{"compound": "YRhGe", "space_group": "Pnma", "system": "neutral Ge vacancy, 24-atom cell, from the pure elements", "method": "r2SCAN+D3(BJ)", "formation energy [eV]": 3.05}
{"compound": "gurimite (Ba3V2O8)", "system": "Hf dopant on a vanadium site (Hf_V), substituted fraction x = 1/4", "method": "SCAN+rVV10", "remark": "doubtful: it includes the strain energy of another functional's geometry", "substitution energy [eV]": 1.79}
{"compound": "Nb2 S8 Sn1 Ti1", "space_group": "Cm", "system": "two-dimensional crystal, 1-layer-thick film", "method": "optPBE-vdW", "density of states within about 0.2 eV of the Fermi level [states/eV per atom]": 0.430}
{"compound": "C1 Cu1 Nb2 S2", "space_group": "P3m1", "method": "DFT-PBEsol", "formation energy [eV/atom]": -0.82}
{"compound": "Ba2 O4 V1", "space_group": "I4/mmm", "method": "SevenNet-l3i5 (machine-learned potential)", "lowest optical phonon at the zone centre (negative if imaginary) [cm⁻¹]": 83.51}
{"compound": "Nb1 S4 Te2 W2", "space_group": "Cm", "system": "two-dimensional crystal, 1-layer-thick film", "method": "r2SCAN+rVV10", "work function [eV]": 5.49}
{"compound": "Ir2 O6 Y1", "system": "(11-20)-oriented film, film thickness ~10 Å, plane indexed on the ordered lattice, N replacing the outermost O atoms", "method": "DFT-PBEsol", "calculated band gap [eV]": 0.00}
{"compound": "Al1 Cu1 Mn1 Pt1(110) slab", "space_group": "F-43m", "system": "10.6 Å thick film", "method": "DFT-r2SCAN", "surface energy [J/m2]": 1.49}